Calculated properties

## hexagonal Sc<sub>2</sub>TeSe (space group P-6m2, No. 187), neutral Se<sub>Te</sub>, 48-atom cell
HSE12 results
density of states within about 0.4 eV of the Fermi level: 0.428 states/eV per atom

## tetragonal ZnPt<sub>2</sub>Fe (space group P4/mmm, No. 123)
DFT (PBEsol) results
volume: 13.7 Å³ per atom

## triclinic PVS<sub>4</sub> (space group P-1, No. 2), neutral v<sub>V</sub>, 36-atom cell, from the pure elements
rVV10 results
formation energy: 4.38 eV

## beta′-Mg<sub>9</sub>Si<sub>5</sub>, Ru<sub>Si</sub> (site 1 of 3), 1 in 10
r2SCAN+D3(BJ) results
substitution energy: 2.04 eV

## CoNiCu2 (space group R3m), (11-20) surface, 3.7 Å film
EAM (force field) results
surface energy: 1.97 J/m²

## tetragonal CrTa<sub>3</sub> (space group P4/mmm, No. 123)
MN15-L results
density of states within about 0.4 eV of the Fermi level: 1.119 states/eV per atom

## BaCa2MgSi2O8 (space group P-3), S substituting for O (4-fold site), 12.5% S
hybrid DFT (HSE06) results
computed widest gap near the Fermi level: 5.837 eV
computed gap between filled and empty levels: 5.837 eV

## triclinic In<sub>2</sub>AlSe<sub>3</sub> (space group P1, No. 1)
rev-vdW-DF2 results
formation energy: -0.58 eV per atom